First-principles data

orthorhombic SrIrIn6 [Pmma], neutral Va_Ir, 32-atom host supercell by vdW-DF3-opt2 → density of states within about 0.4 eV of the Fermi energy 0.399 states/eV per atom
cubic MnCoPtGa [F-43m] by PET-OMat-S (machine-learned potential) → speed of sound (longitudinal, polycrystalline) 4.564 km/s, aggregate shear-wave velocity VS 2.224 km/s, θD from the mean sound velocity 312.1 K
trigonal Hf3STe5 [P3m1] by r2SCAN+D3(BJ) → density of states within about 0.4 eV of the Fermi energy 0.170 states/eV per atom
GaSn2As [I-42d] by r2SCAN+SOC → calculated band gap Eg 0.00 eV
inverse trirutile WV2O6, P_O (site 1 of 2), on 1 of 24 sublattice sites by DFT-PBEsol (remark: doubtful) → ΔE_sub 6.25 eV
monoclinic Mg5In2Ga [C2/m], neutral Va_Mg (next to 4 Ga and 8 Mg), 32-atom cell, μi = μi(pure element) by DFT-HSE06 (remark: doubtful: it includes the strain energy of another functional's geometry) → formation enthalpy 0.42 eV
tetragonal Ti5Pd3(110) slab [P4/mmm], 10.2 Å thin film by DFT-r2SCAN → avg. NN distance rNN 2.676 Å, distance between the top and bottom atomic planes of the slab 8.322 Å, shortest interatomic distance d_min 2.634 Å
YAu2Si2 [I4/mmm] by DFT-r2SCAN → density of states within about 0.4 eV of the Fermi energy 0.236 states/eV per atom
tetragonal MgCuIn4 [I4/mcm], Cd_Mg, on 1 of 4 sublattice sites by HSE03 → density of states within about 0.4 eV of the Fermi energy 0.283 states/eV per atom
monoclinic Na2ZrSe3 [C2/m] by DFT-PBEsol → calculated lowest direct band-gap energy E_dir 1.425 eV
K3NaS2O8 [P-3m1], neutral S vacancy, 28-atom cell by HSE06@PBE → calculated energy of the lowest unoccupied state relative to the highest occupied state 3.216 eV, total spin magnetic moment of the cell 6 μB, largest single-site spin moment (m_max) 1.007 μB
monoclinic Sr2ZnO3 [C2/c] by DFT-HSE06 → formation energy per atom -2.37 eV atom⁻¹